At the DFT (r2SCAN) level, HfTiCSb (space group P-3m1) shows a reflectance (450 nm) of 42 %, a reflectance (550 nm) of 54 %, a reflectance (633 nm) of 55 % and a reflectance (650 nm) of 56 %.
At the DFT (r2SCAN) level, tetragonal Al5HfMg2 (space group I4/mmm, no. 139) shows a reflectance (450 nm) of 66 %, a reflectance (550 nm) of 65 %, a reflectance (633 nm) of 66 % and a reflectance (650 nm) of 66 %.